Boltzmann equation in r2SCAN, with Ge's mass set to 27 gives MgAl2GeN4 [#31] (temperature: 300, mass of: Ge, mass: 27.0) a relative coherence contribution to the lattice thermal conductivity at room temperature (BTE, r2SCAN, one element's mass changed) of 0.30 %, a r2SCAN BTE 4ph share of heat-carrying phonon scattering at room temperature with mass substitution on one element of 2.0 %, a mean free path Λ50 at which the normalized cumulative κ_lat reaches 0.5 (r²SCAN BTE, one element's mass modified, T = 300 K) of 280.0 nm, a lattice thermal conductivity along the a axis at room temperature from the Boltzmann transport equation in r2SCAN with the atomic mass of one element changed of 114.92 W m⁻¹ K⁻¹, a κl,b (300 K, BTE, r2SCAN, mass substitution on one element) of 115.01 W m⁻¹ K⁻¹ and a κL along c at room temperature (r2SCAN BTE, mass of one atomic species changed) of 124.13 W m⁻¹ K⁻¹.
Boltzmann equation in r2SCAN+rVV10, with O's mass set to 79 predicts that Cd5OS4 [I-4m2] (temperature: 300, mass of: O, mass: 79.0) has a relative coherence contribution to the lattice thermal conductivity at room temperature (BTE, r2SCAN, one element's mass changed) of 3.51 %, a r2SCAN BTE 4ph share of heat-carrying phonon scattering at room temperature with mass substitution on one element of 29.5 %, a mean free path Λ50 at which the normalized cumulative κ_lat reaches 0.5 (r²SCAN BTE, one element's mass modified, T = 300 K) of 33.9 nm, a lattice thermal conductivity along the a axis at room temperature from the Boltzmann transport equation in r2SCAN with the atomic mass of one element changed of 4.80 W m⁻¹ K⁻¹, a κl,b (300 K, BTE, r2SCAN, mass substitution on one element) of 4.80 W m⁻¹ K⁻¹ and a κL along c at room temperature (r2SCAN BTE, mass of one atomic species changed) of 3.06 W m⁻¹ K⁻¹.
Boltzmann equation in r2SCAN+rVV10, with Bi's mass set to 74.9 predicts that Al2BiAs [#122] (temperature: 300, mass of: Bi, mass: 74.9) has a relative coherence contribution to the lattice thermal conductivity at room temperature (BTE, r2SCAN, one element's mass changed) of 0.51 %, a r2SCAN BTE 4ph share of heat-carrying phonon scattering at room temperature with mass substitution on one element of 19.1 %, a mean free path Λ50 at which the normalized cumulative κ_lat reaches 0.5 (r²SCAN BTE, one element's mass modified, T = 300 K) of 447.7 nm, a lattice thermal conductivity along the a axis at room temperature from the Boltzmann transport equation in r2SCAN with the atomic mass of one element changed of 44.99 W m⁻¹ K⁻¹, a κl,b (300 K, BTE, r2SCAN, mass substitution on one element) of 44.99 W m⁻¹ K⁻¹ and a κL along c at room temperature (r2SCAN BTE, mass of one atomic species changed) of 40.52 W m⁻¹ K⁻¹.
Boltzmann equation in r2SCAN, with S's mass set to 79 predicts that ordered AgGaSe1.5S0.5 [#5] (temperature: 300, mass of: S, mass: 79.0) has a relative coherence contribution to the lattice thermal conductivity at room temperature (BTE, r2SCAN, one element's mass changed) of 23.49 %, a r2SCAN BTE 4ph share of heat-carrying phonon scattering at room temperature with mass substitution on one element of 35.4 %, a mean free path Λ50 at which the normalized cumulative κ_lat reaches 0.5 (r²SCAN BTE, one element's mass modified, T = 300 K) of 3.8 nm, a lattice thermal conductivity along the a axis at room temperature from the Boltzmann transport equation in r2SCAN with the atomic mass of one element changed of 0.60 W m⁻¹ K⁻¹, a κl,b (300 K, BTE, r2SCAN, mass substitution on one element) of 0.62 W m⁻¹ K⁻¹ and a κL along c at room temperature (r2SCAN BTE, mass of one atomic species changed) of 0.54 W m⁻¹ K⁻¹.
Boltzmann equation in r2SCAN+rVV10, with Na's mass set to 39.1 gives Na2ZnSe2 [Ibam] (temperature: 300, mass of: Na, mass: 39.1) a relative coherence contribution to the lattice thermal conductivity at room temperature (BTE, r2SCAN, one element's mass changed) of 15.68 %, a r2SCAN BTE 4ph share of heat-carrying phonon scattering at room temperature with mass substitution on one element of 15.7 %, a mean free path Λ50 at which the normalized cumulative κ_lat reaches 0.5 (r²SCAN BTE, one element's mass modified, T = 300 K) of 13.4 nm, a lattice thermal conductivity along the a axis at room temperature from the Boltzmann transport equation in r2SCAN with the atomic mass of one element changed of 1.36 W m⁻¹ K⁻¹, a κl,b (300 K, BTE, r2SCAN, mass substitution on one element) of 0.93 W m⁻¹ K⁻¹ and a κL along c at room temperature (r2SCAN BTE, mass of one atomic species changed) of 1.15 W m⁻¹ K⁻¹.
Boltzmann equation in r2SCAN, with Hg's mass set to 65.4 predicts that MgHg3Te4 [P-43m] (temperature: 300, mass of: Hg, mass: 65.4) has a relative coherence contribution to the lattice thermal conductivity at room temperature (BTE, r2SCAN, one element's mass changed) of 10.70 %, a r2SCAN BTE 4ph share of heat-carrying phonon scattering at room temperature with mass substitution on one element of 40.3 %, a mean free path Λ50 at which the normalized cumulative κ_lat reaches 0.5 (r²SCAN BTE, one element's mass modified, T = 300 K) of 18.6 nm, a lattice thermal conductivity along the a axis at room temperature from the Boltzmann transport equation in r2SCAN with the atomic mass of one element changed of 1.10 W m⁻¹ K⁻¹, a κl,b (300 K, BTE, r2SCAN, mass substitution on one element) of 1.10 W m⁻¹ K⁻¹ and a κL along c at room temperature (r2SCAN BTE, mass of one atomic species changed) of 1.10 W m⁻¹ K⁻¹.
Boltzmann equation in r2SCAN+rVV10, with Pt's mass set to 106.4 gives K2PtO2 [#71] (temperature: 300, mass of: Pt, mass: 106.4) a relative coherence contribution to the lattice thermal conductivity at room temperature (BTE, r2SCAN, one element's mass changed) of 1.07 %, a r2SCAN BTE 4ph share of heat-carrying phonon scattering at room temperature with mass substitution on one element of 12.6 %, a mean free path Λ50 at which the normalized cumulative κ_lat reaches 0.5 (r²SCAN BTE, one element's mass modified, T = 300 K) of 25.5 nm, a lattice thermal conductivity along the a axis at room temperature from the Boltzmann transport equation in r2SCAN with the atomic mass of one element changed of 31.74 W m⁻¹ K⁻¹, a κl,b (300 K, BTE, r2SCAN, mass substitution on one element) of 6.12 W m⁻¹ K⁻¹ and a κL along c at room temperature (r2SCAN BTE, mass of one atomic species changed) of 4.46 W m⁻¹ K⁻¹.
Boltzmann equation in r2SCAN, with S's mass set to 127.6 predicts that Cu2ZnGeTe2S2 [#31] (temperature: 300, mass of: S, mass: 127.6) has a relative coherence contribution to the lattice thermal conductivity at room temperature (BTE, r2SCAN, one element's mass changed) of 2.49 %, a r2SCAN BTE 4ph share of heat-carrying phonon scattering at room temperature with mass substitution on one element of 11.2 %, a mean free path Λ50 at which the normalized cumulative κ_lat reaches 0.5 (r²SCAN BTE, one element's mass modified, T = 300 K) of 98.0 nm, a lattice thermal conductivity along the a axis at room temperature from the Boltzmann transport equation in r2SCAN with the atomic mass of one element changed of 5.61 W m⁻¹ K⁻¹, a κl,b (300 K, BTE, r2SCAN, mass substitution on one element) of 4.04 W m⁻¹ K⁻¹ and a κL along c at room temperature (r2SCAN BTE, mass of one atomic species changed) of 6.07 W m⁻¹ K⁻¹.
Boltzmann equation in r2SCAN, with Ca's mass set to 24.3 predicts that CaGa10O16 [#160] (temperature: 300, grain: 20, mass of: Ca, mass: 24.3) has a relative coherence contribution to the lattice thermal conductivity at room temperature (BTE, r2SCAN, one element's mass changed) of 16.89 %, a r2SCAN BTE 4ph share of heat-carrying phonon scattering at room temperature with mass substitution on one element of 6.6 %, a mean free path Λ50 at which the normalized cumulative κ_lat reaches 0.5 (r²SCAN BTE, one element's mass modified, T = 300 K) of 37.2 nm, a lattice thermal conductivity along the a axis at room temperature from the Boltzmann transport equation in r2SCAN with the atomic mass of one element changed of 4.16 W m⁻¹ K⁻¹, a κl,b (300 K, BTE, r2SCAN, mass substitution on one element) of 4.16 W m⁻¹ K⁻¹ and a κL along c at room temperature (r2SCAN BTE, mass of one atomic species changed) of 5.87 W m⁻¹ K⁻¹.
Boltzmann equation in r2SCAN+rVV10, with Cu's mass set to 27 predicts that Cu2AlBS4 [#82] (temperature: 300, mass of: Cu, mass: 27.0) has a relative coherence contribution to the lattice thermal conductivity at room temperature (BTE, r2SCAN, one element's mass changed) of 2.00 %, a r2SCAN BTE 4ph share of heat-carrying phonon scattering at room temperature with mass substitution on one element of 7.0 %, a mean free path Λ50 at which the normalized cumulative κ_lat reaches 0.5 (r²SCAN BTE, one element's mass modified, T = 300 K) of 124.4 nm, a lattice thermal conductivity along the a axis at room temperature from the Boltzmann transport equation in r2SCAN with the atomic mass of one element changed of 11.40 W m⁻¹ K⁻¹, a κl,b (300 K, BTE, r2SCAN, mass substitution on one element) of 11.40 W m⁻¹ K⁻¹ and a κL along c at room temperature (r2SCAN BTE, mass of one atomic species changed) of 12.64 W m⁻¹ K⁻¹.
Boltzmann equation in r2SCAN, with Cd's mass set to 65.4 predicts that Cu2CdSiSeS3 [#8] (temperature: 300, mass of: Cd, mass: 65.4) has a relative coherence contribution to the lattice thermal conductivity at room temperature (BTE, r2SCAN, one element's mass changed) of 2.89 %, a r2SCAN BTE 4ph share of heat-carrying phonon scattering at room temperature with mass substitution on one element of 14.3 %, a mean free path Λ50 at which the normalized cumulative κ_lat reaches 0.5 (r²SCAN BTE, one element's mass modified, T = 300 K) of 127.1 nm, a lattice thermal conductivity along the a axis at room temperature from the Boltzmann transport equation in r2SCAN with the atomic mass of one element changed of 4.51 W m⁻¹ K⁻¹, a κl,b (300 K, BTE, r2SCAN, mass substitution on one element) of 4.12 W m⁻¹ K⁻¹ and a κL along c at room temperature (r2SCAN BTE, mass of one atomic species changed) of 3.89 W m⁻¹ K⁻¹.
Boltzmann equation in r2SCAN, with Si's mass set to 18 gives full-Heusler Fe2TiSi (temperature: 300, mass of: Si, mass: 18.0) a relative coherence contribution to the lattice thermal conductivity at room temperature (BTE, r2SCAN, one element's mass changed) of 0.25 %, a r2SCAN BTE 4ph share of heat-carrying phonon scattering at room temperature with mass substitution on one element of 2.6 %, a mean free path Λ50 at which the normalized cumulative κ_lat reaches 0.5 (r²SCAN BTE, one element's mass modified, T = 300 K) of 76.9 nm, a lattice thermal conductivity along the a axis at room temperature from the Boltzmann transport equation in r2SCAN with the atomic mass of one element changed of 58.16 W m⁻¹ K⁻¹, a κl,b (300 K, BTE, r2SCAN, mass substitution on one element) of 58.16 W m⁻¹ K⁻¹ and a κL along c at room temperature (r2SCAN BTE, mass of one atomic species changed) of 58.16 W m⁻¹ K⁻¹.
Boltzmann equation in r2SCAN+rVV10, with Be's mass set to 24.3 predicts that chalcopyrite BeSnAs2 [#122] (temperature: 300, mass of: Be, mass: 24.3) has a relative coherence contribution to the lattice thermal conductivity at room temperature (BTE, r2SCAN, one element's mass changed) of 0.59 %, a r2SCAN BTE 4ph share of heat-carrying phonon scattering at room temperature with mass substitution on one element of 7.9 %, a mean free path Λ50 at which the normalized cumulative κ_lat reaches 0.5 (r²SCAN BTE, one element's mass modified, T = 300 K) of 213.5 nm, a lattice thermal conductivity along the a axis at room temperature from the Boltzmann transport equation in r2SCAN with the atomic mass of one element changed of 24.46 W m⁻¹ K⁻¹, a κl,b (300 K, BTE, r2SCAN, mass substitution on one element) of 24.46 W m⁻¹ K⁻¹ and a κL along c at room temperature (r2SCAN BTE, mass of one atomic species changed) of 21.33 W m⁻¹ K⁻¹.
Boltzmann equation in r2SCAN+rVV10, with Rb's mass set to 300 predicts that Rb2SiAs2 [#72] (temperature: 300, mass of: Rb, mass: 300.0) has a relative coherence contribution to the lattice thermal conductivity at room temperature (BTE, r2SCAN, one element's mass changed) of 5.74 %, a r2SCAN BTE 4ph share of heat-carrying phonon scattering at room temperature with mass substitution on one element of 12.7 %, a mean free path Λ50 at which the normalized cumulative κ_lat reaches 0.5 (r²SCAN BTE, one element's mass modified, T = 300 K) of 13.1 nm, a lattice thermal conductivity along the a axis at room temperature from the Boltzmann transport equation in r2SCAN with the atomic mass of one element changed of 0.80 W m⁻¹ K⁻¹, a κl,b (300 K, BTE, r2SCAN, mass substitution on one element) of 0.59 W m⁻¹ K⁻¹ and a κL along c at room temperature (r2SCAN BTE, mass of one atomic species changed) of 2.61 W m⁻¹ K⁻¹.
Boltzmann equation in r2SCAN+rVV10, with Li's mass set to 108 predicts that LiCuGa2Te4 [#82] (temperature: 300, mass of: Li, mass: 108.0) has a relative coherence contribution to the lattice thermal conductivity at room temperature (BTE, r2SCAN, one element's mass changed) of 2.00 %, a r2SCAN BTE 4ph share of heat-carrying phonon scattering at room temperature with mass substitution on one element of 14.0 %, a mean free path Λ50 at which the normalized cumulative κ_lat reaches 0.5 (r²SCAN BTE, one element's mass modified, T = 300 K) of 131.0 nm, a lattice thermal conductivity along the a axis at room temperature from the Boltzmann transport equation in r2SCAN with the atomic mass of one element changed of 4.39 W m⁻¹ K⁻¹, a κl,b (300 K, BTE, r2SCAN, mass substitution on one element) of 4.39 W m⁻¹ K⁻¹ and a κL along c at room temperature (r2SCAN BTE, mass of one atomic species changed) of 4.41 W m⁻¹ K⁻¹.
Boltzmann equation in r2SCAN, with Bi's mass set to 121.8 gives Bi2In4S9 [#165] (temperature: 300, mass of: Bi, mass: 121.8) a relative coherence contribution to the lattice thermal conductivity at room temperature (BTE, r2SCAN, one element's mass changed) of 23.09 %, a r2SCAN BTE 4ph share of heat-carrying phonon scattering at room temperature with mass substitution on one element of 7.2 %, a mean free path Λ50 at which the normalized cumulative κ_lat reaches 0.5 (r²SCAN BTE, one element's mass modified, T = 300 K) of 29.1 nm, a lattice thermal conductivity along the a axis at room temperature from the Boltzmann transport equation in r2SCAN with the atomic mass of one element changed of 1.78 W m⁻¹ K⁻¹, a κl,b (300 K, BTE, r2SCAN, mass substitution on one element) of 1.78 W m⁻¹ K⁻¹ and a κL along c at room temperature (r2SCAN BTE, mass of one atomic species changed) of 2.38 W m⁻¹ K⁻¹.